Task: estimate the LDA result for substitutional Al on the Si site (AlSi) in tetragonal Mo2LaSi2C in P4/mmm (site fraction 1/8).
Answer: D(E) averaged from about 0.4 eV below to about 0.4 eV above E_F 0.526 states/eV per atom

Task: estimate the HSE12s result for substitutional Mo on the Nb site (MoNb) (next to 5 Nb and 3 W) in rhombohedral W3Nb4 in R-3m (site fraction 1/16).
Answer: D(E) averaged from about 0.4 eV below to about 0.4 eV above E_F 0.686 states/eV per atom

Q: What does GGA-PBEsol give for monoclinic Al2GaCuRh2Hf3 in Cm?
A: The D(E) averaged from about 0.4 eV below to about 0.4 eV above E_F is 0.377 states/eV per atom.

Task: estimate the GGA-PBEsol result for substitutional Ag on the Rh site (AgRh) in rhombohedral AuRh3La2 in R-3m (site fraction 1/12).
Answer: D(E) averaged from about 0.4 eV below to about 0.4 eV above E_F 0.655 states/eV per atom

Q: What does GGA-PBEsol give for substitutional Fe on the Ni site (FeNi) (site 3 of 3) in orthorhombic Ni4IrCa2Sb3 in C222 (site fraction 1/12)?
A: The D(E) averaged from about 0.4 eV below to about 0.4 eV above E_F is 0.803 states/eV per atom, the DOS spin polarization near E_F is 1.36 %, the total magnetic moment per cell is 2.028 μ_B and the largest local magnetic moment (spin contribution) is 1.367 μ_B.

Q: What does HISS give for rhombohedral MoNb2Ta2Se10 in R3m?
A: The D(E) averaged from about 0.4 eV below to about 0.4 eV above E_F is 0.462 states/eV per atom.

Task: estimate the rVV10 result for P substituting for S (next to 2 Hf and 1 Zr) in HfZr2S3Te3 in P1 (1 in 12).
Answer: D(E) averaged from about 0.4 eV below to about 0.4 eV above E_F 0.219 states/eV per atom

Task: estimate the r²SCAN result for Bi on the Al site in Ti3AlC in Pm-3m, No. 221 (1 out of 8).
Answer: D(E) averaged from about 0.4 eV below to about 0.4 eV above E_F 0.722 states/eV per atom

Task: estimate the r²SCAN result for P substituting for C in a sheet of Sc4C2F3 (1 in 8).
Answer: D(E) averaged from about 0.4 eV below to about 0.4 eV above E_F 0.302 states/eV per atom

Task: estimate the HSE result for tetragonal Ga9In2Ag in P4/mmm.
Answer: D(E) averaged from about 0.4 eV below to about 0.4 eV above E_F 0.334 states/eV per atom

Task: estimate the BEEF-vdW result for a neutral H interstitial in Ca3Pd2Ag7 in C2/m (36-atom cell).
Answer: D(E) averaged from about 0.4 eV below to about 0.4 eV above E_F 0.400 states/eV per atom

Task: estimate the r2SCAN+SOC result for substitutional Al on the In site (AlIn) in tetragonal In4Ag3Ba in P4/mmm (12.5% Al substitution).
Answer: D(E) averaged from about 0.4 eV below to about 0.4 eV above E_F 0.449 states/eV per atom